{"formula": "magnesium mercury sulfide (MgHgS2)", "sg": "R3m, No. 160", "xc": "GW (G₀W₀@PBEsol)", "calculated band gap [eV]": 1.5}
{"formula": "iron tantalum selenide (FeTaSe4)", "case": "sheet, +3.6% uniaxial strain along a shortest lattice vector", "xc": "PBE", "transverse strain in the plane [%]": -0.912}
{"formula": "CdZnSe2", "sg": "R3m", "xc": "PBE", "lowest optical phonon at the zone centre (negative if imaginary) [cm⁻¹]": 41.90}
{"formula": "elemental silicon (Si)", "case": "sheet", "xc": "GFN1-xTB (tight binding)", "lowest optical phonon at the zone centre (negative if imaginary) [cm⁻¹]": -104.0}
{"formula": "Ge1 O4 Si1", "sg": "I-4, No. 82", "case": "+0.75% biaxial strain in the (110) plane", "xc": "PBE", "lattice constant c [Å]": 7.574, "density [g/cm³]": 2.838, "mean distance to the nearest neighbour [Å]": 1.668, "shortest distance from Ge to its first shell of neighbours [Å]": 1.771, "longest distance from Ge to its first shell of neighbours [Å]": 1.771, "strain normal to the (110) plane [%]": -0.457}
{"formula": "RuNiGe2", "sg": "P21", "case": "+1.5% biaxial strain in the (010) plane", "xc": "PET-MAD-S 1.6 (machine-learned potential)", "volume [Å³ per atom]": 14}
{"formula": "RuCuTi2 intermetallic", "sg": "P4/mmm, No. 123", "xc": "PET-OMat-S (machine-learned potential)", "bulk modulus [GPa]": 158}
{"formula": "strontium hafnium tantalum oxide (Sr2HfTaO6)", "sg": "P4/mmm, No. 123", "xc": "MACE-MPA-0 (machine-learned potential)", "remark": "without LO-TO splitting", "highest zone-center phonon frequency [cm⁻¹]": 681}
{"formula": "HfSSe", "case": "sheet", "xc": "PBEsol", "mean electron effective mass [electron masses]": 0.35}
{"formula": "zirconium platinum cobalt germanide (ZrPtCo5Ge6)", "sg": "Cmm2, No. 35", "xc": "PET-OMat-S (machine-learned potential)", "lowest optical phonon at the zone centre (negative if imaginary) [cm⁻¹]": -105.9}
{"formula": "WO3", "sg": "P21/c", "xc": "WC", "calculated smallest direct gap [eV]": 1.489, "lab value": "WO3 (monoclinic, P21/c): band gap = 2.8 eV"}
{"formula": "Hf2SnO6", "sg": "P-3m1", "case": "at 10 GPa", "xc": "PET-MAD-S 1.6+D3(BJ) (machine-learned potential)", "volume [Å³ per atom]": 10}